hexagonal GaN, Fe–As defect pair (Fe_Ga–As_N), charge 0, spin 5/2, about C3v symmetry, nucleus: Ga with 4 N at 1.94 to 1.96 Å, 3.22 Å from the atom with the most spin, mean of 6 alike by HSE06 => nuclear quadrupole coupling constant (NQCC) of gallium-69 5.42 MHz, EFG asymmetry parameter η 0.45, Voronoi spin population of the atom 0.008 electrons, integrated s spin density inside the atomic PAW sphere 0.002 electrons, l = 1 component of the spin population in the atom's PAW sphere 0.004 electrons, d-orbital spin population in the atom's PAW sphere 0.004 electrons
GaMe3 adsorbed on GaAs(100)-(2×2), ending in As dimers with one H each, coverage 0.78 per nm², intact by r2SCAN+rVV10 => adsorption-induced deformation energy of the surface 0.04 eV, adsorbate strain energy (distortion/interaction analysis) 0.14 eV, interaction energy between the distorted adsorbate and distorted surface -0.97 eV, nonlocal dispersion contribution to the adsorption energy -0.35 eV
HfSiO4 in I41/amd, F on O's site next to N on O's site, charge -1, spin 1/2, about Cs symmetry, nucleus: Si with 4 O at 1.64 to 1.68 Å and 1 Si at 2.64 Å, 2.64 Å from the atom with the most spin by PBEsol on HSE06 geometries (remark: this charge is never the stable one) => Voronoi spin population of the atom 0.131 electrons
third transition state in the aqueous cleavage of the Si-O bond of Si(OH)3-OSi(CH3)3 (a cluster model of a silylated oxide or low-k film) by water (helped by H3PO4), 3 further explicit waters, etchant at 1 mol/L, associative path; at this point: Si-O breaks by ωB97M-V/SMD//B3LYP-D4 => Wiberg bond index (WBI) for the Si-O bond to the departing group 0.20, central Si atomic charge (IAO) 1.91 e, IAO partial charge of the leaving oxygen atom -0.85 e
amorphous In-Ga-O with In:Ga = 2:1, O atom (bonded to 3 In and 1 Ga; 2.42 Å from the defect) at interstitial H (charge +1; as a hydroxyl; nearest metals In at 2.6 Å, Ga at 2.6 Å, In at 2.7 Å, In at 2.8 Å and In at 3.5 Å) by r2SCAN (remark: not checked against measurements; a learned potential made the glass; without the cell's charged background, about 0.2 eV higher per unit of positive charge; with the core hole its sign may differ) => initial-state O 1s core-level binding energy shift relative to the O average in the defect-free film -0.03 eV, ΔEB(O 1s, initial state) with respect to the same site in the defect-free cell 0.01 eV
Ta4N5 in I4/m, F migration by the interstitial mechanism, on the way F takes a site of N and pushes that atom out by r2SCAN+rVV10 on rescaled r2SCAN geometries (remark: not checked against measurements; one hop wasn't confirmed by a DFT saddle, so a barrier may be higher) => diffusion barrier along [001] without ZPE correction 3.10 eV, Em along [001] (incl. r2SCAN ZPE) 3.10 eV
α-cristobalite SiO2 (101) with silanol number αOH = 4.9 nm⁻² (single silanols), O atom (in C8H24GeO2SbSi2; bonded to C and Ge; accepting an H bond from O; one of 2 alike) of the adsorbed product of the step O-Ge(OMe)3* + Sb(SiMe3)3 → O-Ge(OMe)2(Sb(SiMe3)2)* + SiMe3(OMe) (earlier: Ge(OMe)4 binds at O-H and loses OMe as MeOH), coverage 0.61 per nm² by PBEsol ΔSCF on r2SCAN+rVV10 geometries (remark: not checked against measurements; the product may have lower forms; less sure, as electrons probably drifted into a level that the hole pulls down) => core-level O 1s binding-energy shift (relative to O bonded to C and Ge in gaseous Ge(OMe)4) -0.23 eV
LaF3 surface with (0001) orientation, ligand transfer F* + BF2Cl → Cl* + BF3, which hands Cl to a top La atom (originally bonded to 9 F), 1.33 nm² cell by rev-vdW-DF2//r2SCAN+rVV10 (remark: not checked against measurements) => energy of the most strongly bound state found relative to the separated reactants -1.77 eV, E(separated products) − E(most strongly bound state found) 1.07 eV
NH3* dissociation to NH2* + H* on CH2CHCH2/Ir(111) with 1.9 CH2CHCH2 species/nm², 1.03 nm² cell by rev-vdW-DF2 (remark: this method missed its lab check on clean surfaces' barriers; any barrier to entering the layer is left out) => apparent activation energy relative to the gas-phase reactant 0.22 eV
MgO in Fm-3m, H–Al defect pair (H_i–Al_Mg), charge 0, Cs symmetry by HSE06 at r2SCAN's lattice => mean H–Mg distance over 3 neighbors of the defect H atom in a 78-site cell with one k-point 1.751 Å, shortest Al–O bond length at the defect (78-site supercell, single k-point) 1.792 Å
bare Si(100) in the p(2×2) buckled-dimer reconstruction, Si atom (bonded to 2 H and 2 N, and to Si of the surface) of intact adsorbed SiH2(NEt2)2, coverage 0.42 per nm² by r2SCAN ΔSCF on r2SCAN+rVV10 geometries (remark: its lab check passed, but had no case like this; partly dissociated, with a bond stretched by over 18%; at best metastable, as a reacted form is lower) => Si 2p3/2 BE (vs. E_vac of the adsorbate-free surface, one-point calibration to experiment) 105.39 eV, Si 2p3/2 relative binding energy (substrate line set to zero) 1.15 eV, initial-state term of ΔEB(Si 2p3/2) relative to the substrate line 0.65 eV, relaxation contribution to the Si 2p3/2 chemical shift with respect to the substrate peak 0.50 eV
gas-phase reaction Mo(MeCp)(CO)(NO) + SiF(OH)(OSiH3)2 → MoH(OSiF(OSiH3)2)(MeCp)(CO)(NO), second reactant: a molecular model of a silanol beside a fluoride; surface modeled: silica by transition-state theory with Eckart tunneling on PW6B95-D3(BJ)//ωB97X-D3(BJ) (remark: not checked against measurements; overstated, as the saddle lies below the reactants) => log₁₀ of the second-order rate constant (cm³ molecule⁻¹ s⁻¹) in the infinite-pressure limit at 100 °C -13.4, log₁₀ of the second-order rate constant (cm³ molecule⁻¹ s⁻¹) in the infinite-pressure limit at 200 °C -14.3, log₁₀ of the second-order rate constant (cm³ molecule⁻¹ s⁻¹) in the infinite-pressure limit at 300 °C -14.9, log₁₀ of the second-order rate constant (cm³ molecule⁻¹ s⁻¹) in the infinite-pressure limit at 400 °C -15.3
In2O3 (Ia-3) with Si on 1.56% of the In sites (4.8×10²⁰ cm⁻³), periodic array of neutral dopants, site beside 6 O, at the undoped r2SCAN lattice, site symmetry -3, no spin-orbit coupling by LAK on r2SCAN geometries (remark: the same calculation in HSE06 missed its lab check; another form is close in energy, and other methods may prefer it) => computed doping-induced band gap change between the host-like band edges -0.048 eV
I-terminated Ge(100)-(2×1), one I per dimer atom, etch step (*Ge)2(*GeI)GeI + HF(g) → (*Ge)2GeIF + *GeHI (HF breaking the Ge-Ge dimer bond), 1.28 nm² cell by transition-state theory on RPBE//r2SCAN+rVV10 (remark: r2SCAN+rVV10 missed its lab check on barriers; a lower path may exist) => log10(rate/s⁻¹) per free site, from the gas at 1 Torr and 25 °C -37.2, log10(rate/s⁻¹) per free site, from the gas at 1 Torr and 250 °C -20.0, log10(rate/s⁻¹) per free site, from the gas at 1 Torr and 600 °C -10.7
neutral aqueous hydrolysis of Si(OH)2F–OSi(OH)3 (a cluster mimicking SiO2) at the Si–O bond, 2 further explicit waters, in pure water, associative path by ωB97M-V/C-PCM//B3LYP-D4 (remark: this method missed its lab check; the change with temperature is unreliable) => log10(k_Eyring/s⁻¹) per bond at 80 °C in pure water 2.0, log10(k_Eyring/s⁻¹) per bond at 160 °C in pure water 2.0
RhAl in Pm-3m, vacancy-mediated migration of Cu, on Al's site, paired with a vacancy of Al by r2SCAN (remark: not checked against measurements; activation energies built on it missed their lab check) => migration energy for three-dimensional diffusion 2.36 eV, highest transition-state energy among the impurity hops, referenced to the ground-state impurity–vacancy complex 2.36 eV
GaP(110) slab, otherwise clean, reaction CH3* → CH2* + H* (decomposition of an adsorbed fragment; the group's H moves to a surface P atom that is three or more bonds from its site, and its C atom bonds to a surface Ga atom that is two bonds from its site) at two bonded surface atoms (Ga-CH3 and P-H), 1.25 nm² cell by r2SCAN+rVV10 (remark: this method missed its lab check on barriers) => energy barrier 3.03 eV, backward energy barrier 0.84 eV
bulk solid PbF2 in Fm-3m, etch reaction PbF2(s) + H2(g) → PbHF(g) + HF(g) by HSE06-D3(BJ)//r2SCAN+rVV10 (remark: only r2SCAN+rVV10 has a lab check's verdict) => ΔE_rxn per atom removed (overall reaction) 3.51 eV
CuCl2 surface with (001) orientation, reaction Cu* + CNCH3(g) → Cu(CNCH3)* at a top Cu atom (originally bonded to 4 Cl), 1.67 nm² cell by r2SCAN+rVV10 (remark: not checked against measurements; a lower magnetic state may exist; a structure isn't fully relaxed; another spin state is close in energy; includes a change of distant moments; its electronic state is in doubt) => reaction energy ΔE for taking up the ligand -0.30 eV
intermediate of the gas-phase ligand exchange Pt(CH3)3Cp + Zn(C2H5)2 → Pt(C2H5)(CH3)2Cp + Zn(C2H5)(CH3), singlet, with both the old and the new bonds by ωB97X-D3(BJ) => ΔS with respect to the free reactants at 298 K and 1 bar -206.2 J/(mol K), platinum–zinc interatomic distance for the additional bond joining the reactants 2.47 Å, Pt-Zn Mayer bond order (extra bond between the reactants) 0.20, platinum–carbon interatomic distance for the additional bond joining the reactants 2.49 Å, Pt-C Mayer bond order (extra bond between the reactants) 0.17, platinum–hydrogen interatomic distance for the additional bond joining the reactants 2.05 Å
monoclinic HfO2 in P21/c, Nb on Hf's site next to Si on Hf's site, net spin 2 μB at charge -1 and 1 μB at charge -2, in a metastable form at charge -2 by r2SCAN (remark: this method missed its lab check) => ε(-2/-1) − Ev 4.57 eV, Ec − ε(-2/-1) 0.02 eV
amorphous Ga-Zn-O with Ga:Zn = 1:5, Zn atom (with a share of the trapped electrons; neighbours O at 1.96, 2.06 and 2.20 Å; nearest metal Zn at 2.42 Å; 2.44 Å from the defect) at interstitial H (charge -1; as a hydroxyl; nearest metals Zn at 2.3 Å, Zn at 2.3 Å, Zn at 2.4 Å, Zn at 2.6 Å and Zn at 2.9 Å) by r2SCAN (remark: such values missed their lab check; a learned potential made the glass; it may ionize in a larger cell; metals trap two of the electrons, and in HSE06 such forms are almost never as stable as charge +1; includes a lasting rearrangement of the glass) => nuclear quadrupole coupling constant C_Q of ⁶⁷Zn -23.3 MHz, EFG asymmetry parameter η 0.74
elementary step SiCl4* + * → SiCl3* + Cl* on Rh(100) by RPBE//rev-vdW-DF2 (remark: not checked against measurements) => reaction energy with each species adsorbed separately -1.66 eV
gas-phase reaction e + TiCl4(NH3) → NH3⁺ + TiCl4 + 2e by CCSD(T)//ωB97X-D3(BJ) (remark: not checked against measurements; some of this molecule's thresholds have a large triples correction) => reaction threshold energy from thermochemistry at 0 K 10.80 eV